the reaction HCOOH* → CHOH* + O* on Mo(110) precovered with 7.1 F per nm², 1.12 nm² cell by harmonic transition-state theory on r²SCAN+rVV10//rev-vdW-DF2 (remark: the same calculation in rev-vdW-DF2 missed its lab check on clean surfaces' barriers; the layer rearranges into a higher form than its reference, and a lower one may exist; the barrier may be too high, as the path starts above the reactants' lowest state) -> base-10 logarithm of the forward reaction rate constant in s⁻¹ at 200 °C 6.4, base-10 logarithm of the forward reaction rate constant in s⁻¹ at 300 °C 7.6, base-10 logarithm of the forward reaction rate constant in s⁻¹ at 400 °C 8.5, base-10 logarithm of the per-site reverse rate constant in s⁻¹ at 300 °C and unit coverages 0.1
the reaction Ru(Cp)* + O* → Ru(cyclo[CCHCHCHCH])* + OH* on Ru(10-11) by harmonic transition-state theory on rev-vdW-DF2 (remark: this method missed its lab check on barriers) -> log10 of the forward rate constant in site⁻¹ s⁻¹ at 200 °C and unit coverages -3.1, log10 of the forward rate constant in site⁻¹ s⁻¹ at 300 °C and unit coverages -0.4, log10 of the forward rate constant in site⁻¹ s⁻¹ at 400 °C and unit coverages 1.4, base-10 logarithm of the per-site reverse rate constant in s⁻¹ at 300 °C and unit coverages 3.5